ordered Mg0.5Zn0.5Te (space group Pna21) by PET-OMAD-S (machine-learned potential) → formation energy -0.60 eV/atom